Calculated properties

r2SCAN on HSE06 geometries run on A-type La2O3, Zr(La)-Si(La) pair, charge +1, spin 1/2, about Cs symmetry, nucleus: La with 7 O at 2.37 to 2.72 Å, 5.76 Å from the atom with the most spin, mean of 2 alike (remark: this charge is never the stable one) finished: spin density integrated over the atom's Voronoi cell = 0.001 electrons
PBEsol on HSE06 geometries run on zincblende GaAs (F-43m), Va(As)-Zn(Ga) pair, charge +1, spin 1/2, about Cs symmetry, nucleus: Ga with 4 As at 2.45 to 2.47 Å, 4.03 Å from the atom with the most spin, mean of 2 alike (remark: this charge is never the stable one) finished: spin density integrated over the atom's Voronoi cell = 0.015 electrons